First-principles data

At the HSEsol+SOC level, a marcasite-type RuN₂(100) slab (10.2 Å thick film) shows a calculated band gap of 0.0 eV.
According to HSE12s, an orthorhombic MgNiSi(010) slab (space group No. 62) (4.0 Å thick film) has a calculated band gap of 0.0 eV.